{"formula": "Cs2KBiBr6", "sg": "I4/m", "case": "gap: HSE06, wavelength: 805, thickness: 500", "xc": "an independent-particle absorption spectrum with spin-orbit coupling (PBE, with HSE06's shift)", "theoretical height of the onset of absorption above the band gap with spin-orbit coupling [eV]": 0.00, "spread of the onset of absorption between polarisations with spin-orbit coupling [eV]": 0.00, "absorption coefficient at 805 nm with spin-orbit coupling [per μm]": 0.00, "limiting solar efficiency of a film 500 nm thick with spin-orbit coupling [%]": 1.3, "refractive index at 805 nm with spin-orbit coupling": 1.97, "birefringence at 805 nm with spin-orbit coupling": 0.009}
{"formula": "AgReO4", "sg": "I41/a", "case": "gap: HSE06, wavelength: 1550, thickness: 500", "xc": "an independent-particle absorption spectrum with spin-orbit coupling (r2SCAN, with HSE06's shift)", "theoretical height of the onset of absorption above the band gap with spin-orbit coupling [eV]": 0.13, "refractive index at 1550 nm with spin-orbit coupling": 2.18, "birefringence at 1550 nm with spin-orbit coupling": 0.035}